{"compound": "Ba2SrPd", "space_group": "Pnma", "system": "(010) surface", "method": "r²SCAN", "surface energy [J/m²]": 0.3}
{"compound": "orthorhombic Hf₈Sn₇O₃₂N", "space_group": "No. 69", "system": "(001) surface plane", "method": "r²SCAN", "surface energy [J/m²]": 0.6}